DFT results

Within r2SCAN+rVV10, TlH2N (P21/m) (+0.5% (001) biaxial strain) is found to have a longest distance from N to its first shell of neighbours of 1.025 Å and a strain normal to the (001) plane of -0.172 %. BaMn2NP (Cmcm) was studied in PBEsol (remark: not the ground state), where its longest distance from N to its first shell of neighbours equals 1.803 Å.